Task: estimate the r2SCAN ΔSCF on r2SCAN+rVV10 geometries result for a surface Ti atom (bonded to 5 O, and to I of the adsorbate; 0.6 Å below the adsorbate-free surface's top heavy atom) beside reacted SiH2I2 (split into H2ISi (on O and Ti) and I (on Ti)) on bare, unpassivated (101) surface of the anatase polymorph of TiO2 (coverage = 0.86/nm2) (remark: its lab check passed, but had no case like this; other products may be lower; less sure for a transition metal in a compound).
Answer: core-level Ti 2p3/2 binding-energy shift (relative to the substrate's own line) -0.20 eV, initial-state part of the Ti 2p3/2 shift (relative to the substrate's own line) 0.07 eV and final-state (screening) part of the Ti 2p3/2 shift (relative to the substrate's own line) -0.27 eV

Q: What does r2SCAN on r2SCAN+rVV10 geometries give for the reaction Zn-O + CH3OH → Zn-OCH3 + H-O of one molecule with one Zn-O bond in amorphous InGaZnO4 (at one 1.99 Å bond picked as typical, with the attacked Zn bonded to 5 O, and the leaving O to 3 Zn and 1 Ga at angles of 101°, 105° and 132° to the bond) (remark: not checked against measurements; a learned potential made the glass; other bonds change too; the search is unsure in glasses with a metal)?
A: The energy of the molecule beside the bond before it reacts (relative to the free gas and the empty glass) is 3.88 eV.

Task: estimate the rev-vdW-DF2//r2SCAN+rVV10 result for the reaction AlMe3 → AlMe2* + Me* (dissociative adsorption) on uncovered Cu(110) surface (in-plane supercell area 1.08 nm²) (remark: not checked against measurements).
Answer: adsorption energy before reaction (negative if bound) -1.28 eV and reaction energy (from the separated reactants to the product) -1.22 eV

Task: estimate the PBE0-D3(BJ)/SMD//B3LYP-D4 result for hydrolysis of the Si–N bond in the silicon nitride cluster model SiF3-NHSi(OH)3 by water in aqueous solution (pure water, 3 explicit water molecules added, via the associative pathway) (remark: this method missed its lab check).
Answer: Gibbs energy of the product complex relative to the separated reactants (25 °C) -53.2 kJ/mol

Q: What does harmonic transition-state theory on RPBE//rev-vdW-DF2 give for the dissociation of adsorbed RuCl2(CO)3 into adsorbed RuCl(CO)3 and Cl on Ru(0001) (remark: a ligand is bound by another atom than usual; it probably has a faster way to split; further bonds break past the saddle)?
A: The log10 of the backward rate constant in s⁻¹ (300 °C, per site at unit coverages) is 8.0.

Q: What does ωB97M-V//ωB97X-D3(BJ) give for the product complex of the gas-phase ligand exchange W((CH3)3CN)2(N(CH3)2)2 + BH3 → WH((CH3)3CN)2(N(CH3)2) + BH2N(CH3)2 (singlet spin state) (remark: not checked against measurements)?
A: The enthalpy at 298 K relative to the separated reactants is -210.9 kJ/mol.

Task: estimate the optB88-vdW//rev-vdW-DF2 result for the SiH2I2/CoSi(100) adsorption system (Co/Si-terminated, 3.4 CO/nm² preadsorbed) (slab cell with a surface area of 1.17 nm²) (remark: the same calculation in rev-vdW-DF2 missed its lab check on clean surfaces; an adsorbed state may be short-lived; an adsorbate has partly split; it may split as it lands).
Answer: change in adsorption energy from the clean surface (positive if weaker) 0.05 eV

Task: estimate the rev-vdW-DF2 result for the elementary step SiH4* + F* ⟶ SiH3* + HF* on F-precovered Ir(211) at 12.8 F per nm² (slab cell with a surface area of 1.09 nm²) (remark: the layer rearranges into a higher form than its reference, and a lower one may exist).
Answer: Si-H distance in the transition state (breaking bond) 2.01 Å, H-F distance in the transition state (forming bond) 1.35 Å, magnitude of the transition state's imaginary frequency (rigid slab) 865 cm-1, net Bader charge on the adsorbate in the transition state 1.05 e and zero-point correction to the forward barrier -0.13 eV

Q: What does rev-vdW-DF2 give for the band of the skeletal bend at C bonded to C and three F (mixed with the symmetric C-F stretch of CF bonded to C and two F; skeletal bend at C bonded to C and two O; the highest in wavenumber of 4 such; one mode per cell) at the reacting site after the step OH* + CF3COOH → O2CCF3* + H2O on hydroxylated monoclinic HfO2(-111), with 2.3 terminal OH and 2.3 bridging OH per nm² (1.3 nm² cell) (remark: such values missed their lab check in r2SCAN+rVV10; the product may have lower forms)?
A: The harmonic wavenumber is 695 cm-1.

Q: What does r2SCAN molecular dynamics give for the recoil ejection of Si(CH3)3 from the surface of amorphous SiO2 carrying 2.1 Me3SiO and 2.1 OH per square nanometre (COM kick to Si(CH3)3 along the outward normal, 1 Si-O bond to slab, group's Si at depth 2.09 Å from topmost atom, A_cell = 1.45 nm², T = 0 K) (remark: not checked against measurements; a learned potential made the glass; the threshold for a recoil of one of its atoms alone could be quite different)?
A: The threshold recoil energy is 11.4 eV and the ratio of the threshold recoil energy to the frozen-atom removal energy is 1.88.

Q: What does optB88-vdW//rev-vdW-DF2 give for the dissociation of adsorbed CH3CO into adsorbed CH2CO and H on Pt(111) (remark: the same calculation in rev-vdW-DF2 missed its lab check)?
A: The activation barrier from the adsorbed reactant is 1.05 eV.

Q: What does r²SCAN give for H bound to the N vacancy in Ta4N5 in No. 87 (most stable of the nonequivalent N vacancy sites) (remark: not checked against measurements)?
A: The log10 of the vacancies per host atom needed to trap half of the H (100 °C) is -20.9, the log10 of the vacancies per host atom needed to trap half of the H (400 °C) is -11.6 and the log10 of the vacancies per host atom needed to trap half of the H (800 °C) is -7.3.

Task: estimate the HSE06 ΔSCF on r2SCAN geometries result for a vanadium-for-Y substitution in cubic yttrium oxide in No. 206 (charge +2, on the Y site with 6 O at 2.25 to 2.33 Å, atom: O with 1 V at 1.77 Å and 3 Y at 2.49 to 2.55 Å, 1.8 Å from the defect) (remark: such values missed their lab check).
Answer: core-level O 1s binding-energy shift (relative to the perfect crystal) 1.78 eV

Task: estimate the PBEsol result for the band of the antisymmetric Al-C stretch of CH3 bonded to Al (the lower in wavenumber of 2 such; 2 modes per cell) at the reacting site after the step O-SiMe3* + Al2Me6 → O-Al2Me5* + SiMe4 (earlier: SiMe3(NMe2) binds at O-H and loses NMe2 as HNMe2) on hydroxylated α-Al2O3(0001), with 15.3 bridging OH per nm² (1.4 nm² cell) (remark: the product may have lower forms).
Answer: mean length of the stretching bonds 2.008 Å

Task: estimate the r2SCAN+rVV10 result for EtOH adsorbed on GaN(10-10), with one OH on each top Ga and one H on each top N (coverage 1.01 per nm², intact).
Answer: shortest hydrogen bond (O-H···O, from the adsorbate's H to the acceptor) 1.63 Å and largest change in O-H bond length on adsorption 0.034 Å

Task: estimate the rev-vdW-DF2 result for PH* dissociation to H* and P* on the Rh(100) surface (remark: this method missed its lab check; the saddle is mainly another motion than the bond's breaking).
Answer: activation barrier from the adsorbed reactant 0.59 eV

Q: What does PBEsol (partly with r2SCAN force constants) + T-matrix and Boltzmann transport give for Ir on Ge's site in zinc-blende GeSi in F-43m (ordered model, neutral, 1 unpaired electron, 1e20 defects/cm³) (remark: the same calculation in r2SCAN missed its lab check; leaves out scattering by the defect's spin or reorientation; from a small supercell, whose images affect the defect strongly; the real, disordered material conducts heat much less well)?
A: The lattice thermal conductivity at 200 K is 41.7 W/(m K), the lattice thermal conductivity at 400 K is 25.7 W/(m K) and the lattice thermal conductivity at 600 K is 19.5 W/(m K).

Q: What does LC-ωPBE-D3(BJ)/SMD//B3LYP-D4 give for the aqueous oxidation of the Si-Si bond of SiH3-SiH3 (a cluster model of silicon) by H2O2 with HCl (stepwise oxidation mechanism, with 3 additional explicit waters, etchant as a preformed complex at 1 M) (remark: this method missed its lab check; the vibrations don't confirm a saddle)?
A: The Gibbs energy barrier at 25 °C (largest rise from the reactants or any minimum reached first) is 146.1 kJ/mol and the log10 of the Eyring rate per bond in s⁻¹ (25 °C, 1 mol/L of preassociated etchant) is -12.8.

Task: estimate the r2SCAN with semicore states result for an In atom (bonded to 6 O at 2.14 to 2.45 Å) in amorphous In-Ga-Zn-O (In:Ga:Zn = 2:3:1) (defect-free, melt-quenched sample 8) (remark: such values missed their lab check, which had only other elements; a learned potential made the glass).
Answer: quadrupole coupling C_Q of ¹¹⁵In 233 MHz

Task: estimate the TASK on r2SCAN+rVV10 geometries result for a short-circuited Re(0001)/Hf0.5Zr0.5O2(001)/Re(0001) capacitor with a polar Pca2_1 film (abrupt monodomain MFM stack, ordered alloy of 8 cation layers, hcp Re strained to the ferroelectric's lattice, P with respect to cubic fluorite) (remark: the same calculation in HSE06 missed its lab check; the electrode is strained by up to 5.5%).
Answer: electron barrier (interface that the polarization points away from) 1.85 eV, electron barrier (interface that the polarization points toward) 2.85 eV, hole barrier (interface that the polarization points away from) 3.52 eV and hole barrier (interface that the polarization points toward) 2.52 eV

Q: What does HSE06 give for N_O near the a-Al2O3/a-InGa3Zn2O8 interface (site with 1 Ga, 2 In and 1 Zn neighbors in amorphous InGa3Zn2O8, 6.3 Å away from interface 1) (remark: one site in one model)?
A: The net spin moment (charge state +1) is 0.00 μB, the length of the N atom's shortest bond, to O (charge state +1) is 1.462 Å and the intrinsic atomic orbital (IAO) charge of the N atom (charge state +1) is -0.71 e.

Task: estimate the r²SCAN result for a Zn atom (bonded to 5 O; 2.54 Å from the defect) at interstitial H (charge -1; as a hydroxyl; nearest metals Zn at 2.3 Å, Zn at 2.4 Å, Zn at 2.5 Å, Zn at 2.6 Å and In at 2.8 Å) in amorphous In-Ga-Zn-O (In:Ga:Zn = 2:1:3) (remark: such values missed their lab check; a learned potential made the glass; metals trap two of the electrons, and in HSE06 such forms are almost never as stable as charge +1; includes a lasting rearrangement of the glass).
Answer: quadrupole coupling C_Q of ⁶⁷Zn 26.0 MHz and field-gradient asymmetry η 0.35

Task: estimate the HISS result for interstitial C near the interface of Al2O3 on 4H-SiC(0001) (4.0 Å into the amorphous Al2O3 from interface 2, the C face, (000-1), of 4H-SiC against Al2O3, bonded to 1 Al + 2 O at charge +2, bonded to 5 Al at charge -4) (remark: one site in one model; a metastable level in HSE06; the glass itself may hold the carrier; includes a wider rearrangement of the stack; not converged with the cell's size; its depth differs with its charge; the same calculation in HSE06 missed its lab check).
Answer: transition level above valence band of 4H-SiC (0/-1) 3.32 eV

Task: estimate the PBEsol result for Mg-doped tetragonal (P42/nmc) HfO2 with Mg on 6.25% of cation sites and compensating vacancies on 3.12% of O sites (polar-phase (111) in-plane lattice, ε∥ = -2%, this phase in its lowest-energy epitaxial orientation, single quasirandom Hf30Mg2O62 supercell) (remark: not checked against measurements; the tetragonal cell is distorted, and is tetragonal only on average).
Answer: shortest edge of the pseudocubic cell 5.069 Å, middle edge of the pseudocubic cell 5.084 Å and longest edge of the pseudocubic cell 5.231 Å

Q: What does HSE06 on r2SCAN geometries give for an O atom (bonded to 2 Ga and 1 Zn; 3.01 Å from the defect) at interstitial H (charge -1; as a hydroxyl; nearest metals Ga at 2.4 Å, Zn at 2.5 Å, Ga at 2.8 Å, In at 2.8 Å and Zn at 3.0 Å) in amorphous In-Ga-Zn-O (In:Ga:Zn = 1:4:1) (remark: such values missed their lab check; a learned potential made the glass; metals trap two of the electrons, and in HSE06 such forms are almost never as stable as charge +1)?
A: The quadrupole coupling C_Q of ¹⁷O is 4.86 MHz.

Q: What does HSE06 give for Al on Si's site in ZrSiO4 in I41/amd (charge +1, spin 1, about C2 symmetry, nucleus: Zr with 8 O at 2.06 to 2.30 Å, 2.22 Å from the atom with the most spin, mean of 2 alike) (remark: a lower, rearranged state exists; the sign means little, as η is near 1)?
A: The quadrupole coupling eQVzz/h of ⁹¹Zr is -15.3 MHz and the field-gradient asymmetry η is 0.98.

Task: estimate the r²SCAN result for interstitial Ar in cubic Sc2O3 in Ia-3 (in the lowest form on its migration path) (remark: not checked against measurements).
Answer: lowest principal value of the elastic dipole (positive if it expands the crystal) (charge 0) 10.6 eV, middle principal value of the elastic dipole (positive if it expands the crystal) (charge 0) 28.9 eV and highest principal value of the elastic dipole (positive if it expands the crystal) (charge 0) 28.9 eV

Q: What does r2SCAN+rVV10 give for the etch step SOCl2(g) → 2 Cl (each on 1 In) + SO (on 1 In and 1 P) (SOCl2 breaking its S-Cl bond) on clean InP(110) surface (1.47 nm² slab cell)?
A: The Bader charge of the reacting In atom at the transition state is 0.95 e, the Bader charge of the reacting S atom at the transition state is 1.68 e and the Bader charge of the reacting Cl atom at the transition state is -0.35 e.

Task: estimate the r2SCAN+rVV10//rev-vdW-DF2 result for dissociation of one N(CH3)2 ligand from adsorbed Al(N(CH3)2)3, giving Al(N(CH3)2)2* and N(CH3)2*, on Al-terminated RuAl(100) at an F precoverage of 11.2 nm⁻² (slab cell with a surface area of 1.61 nm²) (remark: the same calculation in rev-vdW-DF2 missed its lab check on clean surfaces' barriers; the layer rearranges into a higher form than its reference, and a lower one may exist; the barrier may be too high, as the path starts above the reactants' lowest state; the search may have missed a lower arrangement of the layer).
Answer: activation barrier from the adsorbed reactant 1.56 eV

Q: What does DD-PBE0 on HSE06 geometries give for a C-for-N substitution neighboring a C-for-N substitution (CN–CN) in cubic boron nitride (charge +1, spin 1/2, about C2v symmetry, nucleus: B with 4 N at 1.54 to 1.56 Å, 3.83 Å from the atom with the most spin, mean of 2 alike)?
A: The isotropic ¹¹B hyperfine coupling a is 1.91 MHz, the axial ¹¹B hyperfine coupling b (A∥ = a + 2b) is 2.06 MHz, the quadrupole coupling eQVzz/h of ¹¹B is 0.10 MHz and the net spin on the atom (in its Voronoi cell) is 0.012 electrons.

Task: estimate the HSE06 + transition-state theory with r2SCAN prefactors result for V_O in amorphous In-Zn-O (In:Zn = 2:1 at. ratio) (168-atom cell, configuration 3) (remark: a learned potential made the glass; not checked against measurements; corrected for the glass's own relaxation; a lower path may be missing).
Answer: log10 of the diffusivity's Arrhenius prefactor in cm²/s (charge +2, 100 to 400 °C) -0.8

Q: What does r²SCAN give for an In atom (bonded to 5 O and 1 H; to 6 O without the defect; 2.12 Å from the defect) at an O vacancy holding one H (charge +1; as H on metal; the missing O was bonded to 2 In and 2 Zn; nearest metals Zn at 1.9 Å, Zn at 1.9 Å, In at 2.1 Å, In at 2.5 Å and Zn at 3.7 Å) in amorphous In-Ga-Zn-O (In:Ga:Zn = 3:1:1) (remark: not checked against measurements; a learned potential made the glass; without the cell's charged background, about 0.2 eV higher per unit of positive charge; with the core hole its sign may differ)?
A: The initial-state In 1s binding-energy shift (relative to its element's mean in the defect-free film) is 0.41 eV and the initial-state In 1s binding-energy shift (relative to the same atom without the defect) is 0.24 eV.